Relaxed structures from a DFT study of Sn on Ga's site at the Ga core of the 30° Shockley partial in GaAs (F-43m)

They can include metastable forms and reference structures, such as a clean host or a free molecule. Learned potentials proposed many of the starting structures, and made any amorphous part.

The defect in the dipole's cell (As288Ga287Sn, net moment 1 μB), relaxed in r2SCAN:
576
Lattice="21.4436 -19.6645 0.9696 20.3312 19.6645 -0.8532 0 0 16.0337" pbc="T T T"
As 12.494 9.402 -0.363
Ga 28.724 10.23 -0.285
As 17.195 6.13 -0.188
As 24.15 6.126 -0.154
Ga 19.513 6.94 -0.154
Ga 26.453 6.943 -0.208
As 19.489 9.394 -0.165
As 26.427 9.392 -0.208
Ga 14.829 10.208 -0.236
Ga 21.805 10.209 -0.158
As 14.856 12.67 -0.207
Ga 24.211 3.675 -0.104
As 21.808 12.662 -0.12
Ga 17.188 13.482 -0.132
Ga 24.119 13.48 -0.147
As 24.14 15.933 -0.07
Ga 15.213 0.407 0.039
As 17.251 15.939 -0.045
Ga 19.582 16.776 -0.016
As 12.967 -0.461 0.109
Ga 26.854 -2.863 0.23
Ga 12.99 -2.921 0.276
As 31.638 -3.593 0.392
Ga 10.735 -6.305 0.468
Ga 31.624 -6.083 0.494
As 10.759 -3.898 0.472
As 8.396 -7.005 0.6
Ga 6.107 -2.901 0.73
Ga 34.004 -2.871 0.852
As 6.142 -0.429 0.889
Ga 3.904 0.44 0.978
As 41.209 -0.424 1.107
Ga 38.931 0.418 1.164
As 4.222 2.884 1.209
As 34.295 -0.421 1.259
Ga 6.589 3.679 1.28
As 6.639 6.14 1.373
Ga 34.532 3.772 1.496
As 34.537 6.206 1.535
Ga 8.984 6.925 1.553
Ga 11.329 10.244 1.615
As 11.428 2.806 1.674
As 32.186 3.127 1.656
As 13.69 6.126 1.716
Ga 29.903 7.005 1.672
As 29.893 9.44 1.696
As 9.586 -0.626 1.771
Ga 13.744 3.668 1.79
Ga 27.664 3.69 1.845
As 27.618 6.141 1.79
Ga 16.016 6.941 1.801
As 16.002 9.399 1.782
As 22.962 9.392 1.842
Ga 18.326 10.211 1.837
Ga 25.271 10.208 1.805
As 25.267 12.656 1.838
As 29.913 -0.472 1.934
As 18.435 2.856 1.903
As 25.375 2.858 1.907
Ga 20.742 3.673 1.914
As 20.68 6.125 1.858
Ga 22.989 6.94 1.851
As 18.342 12.667 1.874
Ga 20.662 13.487 1.895
As 23.215 -0.42 2.046
Ga 11.775 0.388 2.045
Ga 25.509 0.407 2.005
As 20.71 15.942 1.979
Ga 23.027 16.775 1.962
As 16.298 -0.419 2.089
Ga 18.586 0.407 2.055
As 18.731 -16.785 2.208
Ga 21.047 -15.955 2.178
As 21.044 -3.686 2.188
Ga 16.415 -2.872 2.206
Ga 23.353 -2.871 2.19
As 21.108 -13.501 2.252
Ga 16.513 -12.658 2.31
Ga 23.43 -12.685 2.264
As 16.508 -10.213 2.334
As 23.45 -10.229 2.29
Ga 18.818 -9.402 2.289
Ga 25.775 -9.42 2.335
As 18.793 -6.951 2.272
As 25.762 -6.963 2.307
Ga 14.164 -6.161 2.342
Ga 21.104 -6.138 2.256
As 14.126 -3.711 2.291
As 28.035 -3.696 2.284
Ga 30.363 -2.882 2.331
Ga 28.087 -6.153 2.378
Ga 9.566 -3.014 2.408
Sn 32.182 0.644 2.4
As 30.449 -10.261 2.481
Ga 11.883 -9.446 2.46
As 11.873 -7.012 2.485
As 32.794 -6.941 2.535
Ga 7.24 -6.194 2.621
As 7.256 -3.753 2.679
Ga 35.138 -6.167 2.76
As 35.195 -3.705 2.849
Ga 7.5 0.402 2.779
Ga 37.554 -2.899 2.941
As 2.818 -0.425 2.978
Ga 0.543 0.422 3.037
As 37.812 -0.444 3.162
Ga 35.551 0.378 3.278
As 7.804 2.822 3.271
As 35.621 2.863 3.461
Ga 10.181 3.587 3.607
As 10.165 6.073 3.587
Ga 33.385 7 3.564
As 12.496 9.403 3.647
Ga 31.056 3.878 3.714
As 31.048 6.285 3.687
Ga 12.494 6.927 3.695
Ga 28.736 10.234 3.721
As 14.934 2.853 3.836
As 28.83 2.867 3.839
As 17.192 6.126 3.821
Ga 26.459 6.956 3.801
As 19.492 9.395 3.843
As 26.433 9.404 3.799
Ga 14.829 10.213 3.775
As 14.851 12.677 3.808
As 21.913 2.854 3.93
Ga 17.253 3.672 3.887
Ga 24.211 3.676 3.907
As 24.156 6.128 3.853
Ga 19.511 6.94 3.855
Ga 21.808 10.213 3.851
As 21.82 12.668 3.886
Ga 17.184 13.483 3.883
Ga 24.134 13.491 3.86
As 24.183 15.947 3.932
Ga 22.053 0.404 4.04
Ga 28.876 0.392 3.995
As 17.24 15.94 3.978
Ga 19.571 16.774 4
As 12.79 -0.44 4.131
As 19.761 -0.417 4.061
As 26.606 -0.427 4.06
Ga 15.089 0.406 4.059
As 22.186 -16.782 4.175
Ga 17.592 -15.957 4.232
Ga 24.52 -15.955 4.191
As 17.576 -3.689 4.214
As 24.527 -3.694 4.22
Ga 19.875 -2.868 4.181
As 17.644 -13.5 4.299
As 24.587 -13.499 4.271
Ga 19.958 -12.681 4.266
Ga 26.922 -12.692 4.338
As 19.968 -10.226 4.292
Ga 15.352 -9.405 4.35
Ga 22.285 -9.411 4.291
As 15.328 -6.96 4.339
As 22.266 -6.957 4.271
Ga 17.631 -6.139 4.276
Ga 24.585 -6.149 4.296
Ga 12.947 -2.89 4.28
Ga 26.842 -2.874 4.257
As 13.051 -10.233 4.441
As 26.952 -10.228 4.353
As 29.296 -6.941 4.41
As 31.657 -3.596 4.41
Ga 29.286 -9.417 4.461
Ga 10.688 -6.154 4.474
Ga 31.629 -6.086 4.503
As 10.656 -3.695 4.477
As 8.391 -6.987 4.608
Ga 6.171 -2.894 4.732
As 6.384 -0.432 4.831
Ga 34.038 -2.866 4.858
Ga 4.076 0.413 4.938
As 41.166 -0.426 5.14
Ga 32.254 0.652 5.085
Ga 38.886 0.417 5.217
As 4.251 2.871 5.207
As 34.39 -0.441 5.289
Ga 6.608 3.663 5.276
As 6.651 6.13 5.37
Ga 34.527 3.765 5.492
As 34.539 6.2 5.546
Ga 8.992 6.92 5.558
Ga 11.329 10.246 5.624
As 11.401 2.799 5.691
As 32.229 3.012 5.652
As 13.684 6.118 5.728
Ga 29.895 7.025 5.719
As 29.889 9.456 5.719
Ga 13.726 3.654 5.806
Ga 27.658 3.692 5.834
As 27.614 6.145 5.799
Ga 16.011 6.937 5.81
As 16.002 9.395 5.789
Ga 18.327 10.208 5.844
Ga 25.27 10.207 5.815
As 18.435 2.857 5.911
As 25.368 2.858 5.917
Ga 20.742 3.672 5.924
As 20.68 6.124 5.866
Ga 22.99 6.94 5.857
As 22.962 9.391 5.85
As 18.348 12.664 5.88
As 25.264 12.654 5.852
Ga 20.669 13.488 5.899
As 30.201 -0.373 5.958
Ga 18.582 0.406 6.04
As 20.726 15.943 5.979
Ga 23.046 16.783 5.958
As 16.293 -0.418 6.06
As 23.184 -0.424 6.073
Ga 11.598 0.373 6.126
Ga 25.466 0.406 6.052
As 18.722 -16.784 6.223
Ga 21.042 -15.954 6.191
As 21.037 -3.687 6.202
Ga 16.401 -2.869 6.204
Ga 23.345 -2.874 6.204
As 21.107 -13.499 6.263
Ga 16.512 -12.659 6.319
Ga 23.429 -12.679 6.275
As 16.506 -10.213 6.346
As 23.453 -10.222 6.298
Ga 18.815 -9.402 6.301
Ga 25.78 -9.412 6.345
As 18.788 -6.951 6.285
As 25.775 -6.951 6.315
Ga 14.158 -6.149 6.342
Ga 21.098 -6.139 6.268
As 14.11 -3.7 6.282
As 28.069 -3.665 6.292
Ga 30.397 -2.814 6.334
Ga 11.877 -9.428 6.446
As 11.863 -6.992 6.445
Ga 28.103 -6.13 6.386
As 30.452 -10.265 6.489
As 32.791 -6.939 6.548
Ga 7.235 -6.192 6.638
Ga 9.535 -2.965 6.566
As 7.24 -3.758 6.718
Ga 35.132 -6.156 6.777
As 35.179 -3.694 6.882
As 2.882 -0.417 6.928
Ga 7.411 0.407 6.935
Ga 37.533 -2.883 6.96
As 9.579 -0.601 7.039
Ga 0.598 0.419 7.005
As 37.715 -0.422 7.206
As 7.769 2.838 7.297
Ga 35.431 0.448 7.352
As 35.608 2.904 7.484
Ga 10.156 3.583 7.623
As 10.16 6.071 7.6
Ga 33.374 7.003 7.57
Ga 31.071 3.75 7.696
As 31.068 6.195 7.681
Ga 12.489 6.927 7.704
As 12.496 9.403 7.655
Ga 28.722 10.244 7.734
As 14.94 2.846 7.844
As 28.807 2.89 7.841
As 17.194 6.129 7.829
Ga 26.452 6.946 7.813
As 26.427 9.395 7.809
Ga 14.83 10.211 7.781
As 14.858 12.673 7.811
Ga 28.977 0.449 7.932
As 21.909 2.852 7.941
Ga 17.249 3.676 7.893
Ga 24.21 3.676 7.918
As 24.149 6.126 7.864
Ga 19.512 6.941 7.863
As 19.491 9.395 7.852
Ga 21.806 10.212 7.859
As 21.813 12.666 7.896
Ga 17.191 13.485 7.885
Ga 24.125 13.489 7.87
As 24.16 15.942 7.946
As 26.688 -0.412 8.033
As 17.256 15.941 7.973
Ga 19.589 16.777 8
As 12.899 -0.435 8.112
As 19.72 -0.416 8.076
Ga 15.158 0.397 8.063
Ga 22.017 0.4 8.06
As 22.199 -16.784 8.175
Ga 17.589 -15.953 8.249
Ga 24.533 -15.96 8.189
As 17.556 -3.684 8.222
As 24.538 -3.687 8.225
Ga 19.859 -2.867 8.191
As 17.644 -13.497 8.31
As 24.594 -13.503 8.271
Ga 19.957 -12.679 8.276
Ga 26.93 -12.702 8.338
As 19.972 -10.225 8.3
Ga 22.289 -9.409 8.299
As 15.311 -6.954 8.347
As 22.272 -6.954 8.277
Ga 17.617 -6.135 8.286
Ga 24.592 -6.142 8.302
Ga 12.952 -2.889 8.291
Ga 26.854 -2.861 8.257
As 13.031 -10.216 8.446
As 26.954 -10.235 8.358
Ga 15.339 -9.403 8.358
As 29.295 -6.941 8.419
As 31.645 -3.592 8.419
Ga 29.286 -9.418 8.467
Ga 10.727 -6.251 8.489
Ga 31.623 -6.078 8.513
As 10.718 -3.845 8.494
As 8.395 -6.991 8.618
Ga 6.129 -2.871 8.749
Ga 34.003 -2.811 8.878
As 6.215 -0.407 8.918
Ga 3.962 0.425 8.985
As 41.225 -0.424 9.12
Ga 38.942 0.413 9.182
As 4.23 2.878 9.225
As 34.162 -0.366 9.295
Ga 6.593 3.673 9.292
As 6.643 6.136 9.388
Ga 34.492 3.756 9.522
As 34.53 6.194 9.551
Ga 8.987 6.921 9.568
Ga 11.329 10.247 9.632
As 11.416 2.795 9.697
As 32.193 3 9.691
As 13.686 6.122 9.734
Ga 29.903 7.01 9.692
As 29.891 9.445 9.711
Ga 13.727 3.661 9.806
As 27.619 6.141 9.807
Ga 16.012 6.939 9.818
As 16.001 9.397 9.798
Ga 25.269 10.208 9.822
As 9.514 -0.609 9.949
As 18.427 2.855 9.92
As 25.376 2.858 9.924
Ga 20.736 3.671 9.932
Ga 27.669 3.688 9.868
As 20.676 6.123 9.876
Ga 22.986 6.94 9.868
As 22.96 9.391 9.86
Ga 18.326 10.211 9.853
As 18.343 12.668 9.891
As 25.265 12.656 9.856
Ga 20.664 13.488 9.91
As 30.043 -0.409 9.97
Ga 25.509 0.406 10.025
As 20.717 15.944 9.995
Ga 23.036 16.779 9.976
As 16.265 -0.416 10.114
As 23.214 -0.421 10.06
Ga 11.697 0.366 10.092
Ga 18.56 0.405 10.075
As 18.736 -16.788 10.226
Ga 21.051 -15.957 10.194
As 21.041 -3.686 10.202
Ga 16.395 -2.867 10.225
Ga 23.35 -2.871 10.206
As 21.112 -13.502 10.268
Ga 16.504 -12.663 10.327
Ga 23.434 -12.685 10.279
As 16.505 -10.216 10.348
As 23.453 -10.229 10.305
Ga 18.815 -9.403 10.305
Ga 25.778 -9.418 10.35
As 18.79 -6.952 10.286
As 25.768 -6.96 10.322
Ga 21.101 -6.138 10.271
As 14.102 -3.694 10.305
As 28.05 -3.682 10.301
Ga 30.367 -2.825 10.339
Ga 14.151 -6.145 10.361
Ga 28.092 -6.14 10.394
Ga 32.168 0.658 10.384
As 30.451 -10.263 10.498
Ga 11.876 -9.427 10.478
As 11.859 -6.989 10.504
Ga 9.548 -2.96 10.476
As 32.795 -6.938 10.552
Ga 7.235 -6.188 10.64
As 7.252 -3.753 10.705
Ga 35.136 -6.155 10.772
As 35.194 -3.695 10.858
Ga 7.53 0.396 10.908
Ga 37.551 -2.891 10.954
As 2.845 -0.421 10.989
Ga 0.565 0.419 11.048
As 37.791 -0.437 11.164
Ga 35.512 0.37 11.256
As 7.783 2.835 11.303
As 35.621 2.858 11.472
Ga 10.158 3.581 11.618
As 10.163 6.069 11.608
Ga 33.379 7 11.572
Ga 31.078 3.857 11.699
As 31.05 6.269 11.694
Ga 12.49 6.925 11.711
As 12.495 9.402 11.664
Ga 28.734 10.233 11.736
As 17.188 6.122 11.838
Ga 26.458 6.956 11.815
As 26.431 9.403 11.815
Ga 14.827 10.213 11.79
As 14.851 12.677 11.818
As 14.924 2.845 11.853
As 21.912 2.853 11.945
As 28.839 2.865 11.854
Ga 17.244 3.667 11.905
Ga 24.21 3.675 11.92
As 24.155 6.127 11.869
Ga 19.507 6.937 11.872
As 19.489 9.392 11.86
Ga 21.805 10.211 11.868
As 21.816 12.666 11.904
Ga 17.183 13.485 11.897
Ga 24.13 13.489 11.877
Ga 28.905 0.386 11.987
As 17.239 15.942 11.989
As 24.176 15.945 11.955
Ga 19.57 16.775 12.012
As 19.76 -0.419 12.069
As 26.625 -0.422 12.068
Ga 15.06 0.398 12.1
Ga 22.05 0.403 12.051
As 22.191 -16.783 12.191
Ga 17.584 -15.959 12.245
Ga 24.523 -15.956 12.202
As 17.574 -3.69 12.224
As 24.529 -3.694 12.233
Ga 19.873 -2.869 12.195
As 12.749 -0.438 12.193
As 17.645 -13.502 12.312
As 24.59 -13.499 12.286
Ga 19.957 -12.682 12.279
Ga 26.924 -12.69 12.349
As 19.969 -10.226 12.306
Ga 22.286 -9.412 12.305
As 15.328 -6.96 12.348
As 22.268 -6.957 12.284
Ga 17.631 -6.14 12.291
Ga 24.587 -6.148 12.31
Ga 12.937 -2.884 12.311
Ga 26.843 -2.867 12.266
As 13.05 -10.233 12.449
As 26.953 -10.227 12.368
Ga 15.351 -9.405 12.362
As 29.299 -6.937 12.424
As 31.659 -3.586 12.415
Ga 29.287 -9.413 12.475
Ga 10.683 -6.151 12.512
Ga 31.628 -6.073 12.516
As 10.646 -3.691 12.529
As 8.388 -6.99 12.624
Ga 6.163 -2.901 12.751
Ga 34.04 -2.851 12.865
As 6.348 -0.437 12.899
Ga 32.252 0.654 12.868
Ga 4.052 0.417 12.984
As 41.164 -0.425 13.144
Ga 38.883 0.416 13.211
As 4.243 2.876 13.228
As 34.373 -0.432 13.279
Ga 6.596 3.682 13.291
As 6.645 6.142 13.391
Ga 34.514 3.767 13.487
As 32.232 2.978 13.642
As 34.539 6.2 13.552
Ga 8.988 6.924 13.572
Ga 11.328 10.248 13.639
As 11.38 2.78 13.719
As 13.675 6.107 13.746
Ga 29.897 7.019 13.719
As 29.89 9.45 13.73
Ga 13.717 3.64 13.822
Ga 27.657 3.694 13.831
As 27.614 6.146 13.812
Ga 16.006 6.93 13.826
As 15.997 9.39 13.804
Ga 25.268 10.202 13.831
As 18.437 2.855 13.926
As 25.368 2.858 13.93
Ga 20.744 3.671 13.939
As 20.68 6.123 13.882
Ga 22.99 6.938 13.872
As 22.96 9.389 13.867
Ga 18.323 10.204 13.861
As 25.259 12.649 13.869
As 18.343 12.661 13.896
Ga 20.663 13.485 13.916
As 30.241 -0.354 13.953
As 20.715 15.941 13.996
Ga 23.031 16.78 13.976
As 16.313 -0.425 14.07
As 23.187 -0.424 14.082
Ga 18.597 0.406 14.053
Ga 25.469 0.405 14.05
As 18.722 -16.785 14.234
Ga 21.041 -15.954 14.204
As 21.039 -3.689 14.214
Ga 16.413 -2.876 14.221
Ga 23.347 -2.874 14.215
As 21.107 -13.499 14.277
Ga 16.511 -12.66 14.33
Ga 23.429 -12.678 14.288
As 23.453 -10.222 14.314
Ga 18.817 -9.403 14.315
As 18.791 -6.953 14.298
As 25.776 -6.95 14.33
Ga 21.101 -6.14 14.282
As 14.124 -3.713 14.292
As 28.072 -3.663 14.302
Ga 30.393 -2.789 14.328
Ga 11.619 0.37 14.252
As 16.508 -10.214 14.358
Ga 25.78 -9.411 14.36
Ga 14.166 -6.161 14.358
Ga 28.104 -6.127 14.399
As 30.451 -10.262 14.505
Ga 11.882 -9.447 14.459
As 11.874 -7.014 14.458
As 32.791 -6.938 14.56
Ga 9.53 -3.013 14.635
Ga 7.232 -6.21 14.654
As 7.228 -3.773 14.74
Ga 35.133 -6.162 14.788
As 35.184 -3.701 14.882
Ga 37.534 -2.884 14.973
As 2.847 -0.418 14.955
Ga 0.569 0.422 15.023
Ga 7.34 0.425 14.99
As 37.725 -0.422 15.212
As 9.514 -0.619 15.261
Ga 35.45 0.464 15.294
As 7.756 2.848 15.315
As 35.608 2.913 15.482
Ga 10.15 3.593 15.642
Ga 31.057 3.757 15.639
As 10.154 6.077 15.618
Ga 33.379 6.996 15.576
As 31.068 6.199 15.689
Ga 12.487 6.925 15.72
As 28.8 2.897 15.849
Ga 28.962 0.459 15.875
As 14.947 2.848 15.859
Ga 17.258 3.678 15.909
As 26.681 -0.412 16.04
As 21.912 2.852 15.957
As 19.735 -0.418 16.089
Ga 22.029 0.4 16.072
As 22.191 -16.782 16.193
Ga 24.524 -15.955 16.205
As 17.569 -3.689 16.237
As 24.537 -3.686 16.24
Ga 19.869 -2.869 16.206
Ga 17.593 -15.95 16.258
As 17.644 -13.495 16.323
As 24.589 -13.499 16.289
Ga 19.958 -12.679 16.29
As 19.972 -10.224 16.315
Ga 22.289 -9.409 16.315
As 22.272 -6.954 16.293
Ga 17.626 -6.141 16.301
Ga 24.592 -6.143 16.317
Ga 26.924 -12.696 16.358
As 26.952 -10.231 16.377
Ga 15.345 -9.411 16.372
As 15.321 -6.963 16.361
As 29.293 -6.94 16.434
As 13.037 -10.227 16.46
Ga 29.285 -9.417 16.483
